bare amorphous InGaZnO4, surface In atom (bonded to 4 O, and to F of the adsorbate; 1.2 Å below the adsorbate-free surface's top heavy atom) beside intact adsorbed SiF4, coverage 0.86 per nm²; r2SCAN+rVV10 (remark: one small patch, and a learned potential made the glass); smallest bond length d(In–O): 1.97 angstrom; maximum In–O bond length: 2.30 angstrom; In–F bond length to the adsorbate: 2.30 angstrom